{"formula": "L12 Fe₃Ga", "case": "under uniaxial strain of -1.5% in the [111] direction", "xc": "LDA (VWN)", "density of states N(E) averaged over approximately E_F ± 0.2 eV [states/eV per atom]": 0.657, "average v_F [10⁵ m/s]": 2.554, "spin polarisation in the vicinity of the Fermi level [%]": 5.68, "maximum local spin moment [μB]": 2.249, "observed": "unstrained Fe3Ga (Fm-3m): ordered moment 2.18 μB (for Fe, 298 K, site D)"}
{"formula": "tetragonal ordered SrTe₀.₂₅Se₀.₇₅", "sg": "P4/mmm, #123", "xc": "r²SCAN-L", "remark": "doubtful: it includes the strain energy of another functional's geometry", "E_form [eV atom⁻¹]": -2.2}
{"formula": "MnP-type NiSi", "case": "under +1.8% shear between [001] and [100]", "xc": "LDA", "density of states N(E) averaged over approximately E_F ± 0.2 eV [states/eV per atom]": 0.277}
{"formula": "orthorhombic Co₃Ni₃GeSi₅", "sg": "Pmm2, #25", "xc": "PET-OMat-S (machine-learned potential)", "remark": "without LO-TO splitting", "highest optical phonon frequency at Γ [1/cm]": 412}
{"formula": "Ca2HgO3", "sg": "P-3m1", "xc": "PBEsol+D3(BJ)", "cell volume per atom [Å³/atom]": 13}
{"formula": "trigonal Hf₃SSe₅", "sg": "P31m, #157", "xc": "vdW-DF2", "elastic stiffness coefficient c13 [GPa]": 7.93, "elastic stiffness coefficient c33 [GPa]": 28.80, "elastic stiffness coefficient c44 [GPa]": 6.25, "Poisson's ratio (Hill)": 0.243}
{"formula": "orthorhombic silver bismuth fluoride AgBiF₄", "sg": "Pmn2₁, #31", "xc": "PBEsol", "static dielectric constant": 29}
{"formula": "hexagonal TiFe₆Ge₄Si₂", "sg": "P6/mmm, #191", "case": "uniaxial strain ∥ [1-100]: +3%, transverse dimensions constant", "xc": "HSEsol", "net magnetic moment μ [μ_B/atom]": 0.0}
{"formula": "Ag3Au3In2", "sg": "C2", "case": "+3% biaxial strain in the (001) plane", "xc": "PBEsol", "calculated energy band gap [eV]": 0.0}
{"formula": "MgGeSbAs", "sg": "P1", "xc": "HSE06", "remark": "doubtful: it includes the strain energy of another functional's geometry", "energy relative to the ordered I212121 structure [meV per atom]": 62.73}
{"formula": "cubic intermetallic USn", "sg": "Pm-3m, #221", "xc": "optB86b-vdW", "cell volume per atom [Å³/atom]": 26}
{"formula": "tetragonal intermetallic EuNiGa₆", "sg": "P4/mmm, #123", "xc": "r²SCAN", "remark": "doubtful", "spin polarisation in the vicinity of the Fermi level [%]": 24.36}
{"formula": "tetragonal cadmium tin oxide Cd₄SnO₅", "sg": "I4/mmm, #139", "xc": "PBEsol", "cell volume per atom [Å³/atom]": 14}
{"formula": "trigonal palladium thallium fluoride PdTl₂F₆", "sg": "P-3m1, #164", "xc": "BEEF-vdW", "elastic Debye temperature θ_D [K]": 117.6}
{"formula": "tetragonal intermetallic Ti₅Co₄Ag", "sg": "P4/mmm, #123", "xc": "SevenNet-l3i5 (machine-learned potential)", "elastic stiffness coefficient c44 [GPa]": 42.71, "Poisson's ratio (Hill)": 0.389, "v_L (polycrystal) [km/s]": 5.182, "v_t (polycrystal) [km/s]": 2.208, "elastic Debye temperature θ_D [K]": 308.6}
{"formula": "cubic intermetallic MgY", "sg": "Pm-3m, #221", "case": "using the MgLa cell parameters", "xc": "WC", "density of states N(E) averaged over approximately E_F ± 0.2 eV [states/eV per atom]": 1.369, "average v_F [10⁵ m/s]": 2.949}
{"formula": "orthorhombic intermetallic HgScAu", "sg": "Cmcm, #63", "xc": "r²SCAN", "density ρ [g/cm3]": 12.38, "mean NN distance [Å]": 2.838, "unit cell dimension a [Å]": 4.823, "lattice parameter b [Å]": 8.372, "c [Å]": 5.882, "smallest separation between any gold atom and another atom [Å]": 2.787}
{"formula": "orthorhombic intermetallic Be₈HfTa₃", "sg": "Fmmm, #69", "xc": "SCAN+rVV10", "density of states N(E) averaged over approximately E_F ± 0.4 eV [states/eV per atom]": 0.336}
{"formula": "V3B4", "sg": "Immm", "case": "+3% uniaxial strain along [001]", "xc": "LDA", "density of states N(E) averaged over approximately E_F ± 0.2 eV [states/eV per atom]": 0.429}
{"formula": "trigonal scandium aluminum silicide ScAlSi₂", "sg": "P-3m1, #164", "xc": "r²SCAN-L", "calculated energy band gap [eV]": 0.0}
{"formula": "C18H12N4", "sg": "P-1", "case": "at 2 GPa", "xc": "rVV10", "directionally averaged hole effective mass (harmonic mean) [m_0]": 0.533}
{"formula": "hexagonal silver manganese sulfide AgMnS₂", "sg": "P6₃/mmc, #194", "xc": "MACE-MPA-0 (machine-learned potential)", "bulk modulus [GPa]": 42}
{"formula": "TiTa3B4", "sg": "Pmm2", "xc": "r²SCAN+rVV10", "remark": "doubtful: it includes the strain energy of another functional's geometry", "E_form [eV atom⁻¹]": -0.9}
{"formula": "monoclinic Ge₃Bi₆SbAs₂", "sg": "C2/m, #12", "xc": "r²SCAN", "average distance from the Ge site to its 6 nearest neighbors [Å]": 2.981}
{"formula": "tetragonal strontium manganese phosphide SrMnP", "sg": "P4/nmm, #129", "xc": "r²SCAN", "density of states N(E) averaged over approximately E_F ± 0.2 eV [states/eV per atom]": 0.490, "spin polarisation in the vicinity of the Fermi level [%]": -52.15, "maximum local spin moment [μB]": 2.177}
{"formula": "D03 Cu₃Al", "case": "(110) biaxial strain, ε = +0.75%", "xc": "r²SCAN+D3(BJ)", "calculated energy band gap [eV]": 0.0}
{"formula": "monoclinic palladium molybdenum oxide PdMoO₄", "sg": "P2/c, #13", "xc": "r²SCAN", "average distance from the Pd site to its 6 nearest neighbors [Å]": 2.149}
{"formula": "Hg3GeO4", "sg": "P1", "case": "-1.5% biaxial strain in the (100) plane", "xc": "rev-vdW-DF2", "remark": "doubtful", "directionally averaged hole effective mass (harmonic mean) [m_0]": 1.159}
{"formula": "cubic lutetium gallium oxide LuGaO₃", "sg": "Pm-3m, #221", "xc": "PBEsol", "elastic stiffness coefficient c44 [GPa]": 93.97, "Poisson's ratio (Hill)": 0.281, "v_L (polycrystal) [km/s]": 6.160, "v_t (polycrystal) [km/s]": 3.398, "elastic Debye temperature θ_D [K]": 510.7}
{"formula": "W2CoAl3", "sg": "R-3m", "xc": "SevenNet-l3i5 (machine-learned potential)", "E_form [eV atom⁻¹]": -0.2}
{"formula": "hexagonal intermetallic CaCdSn", "sg": "P6₃/mmc, #194", "xc": "r²SCAN", "lowest optical phonon frequency at Γ (imaginary shown as negative) [1/cm]": -81.08}
{"formula": "InPS", "sg": "C2/m", "xc": "PBEsol+D3(BJ)", "effective mass of electrons [m_0]": 0.23}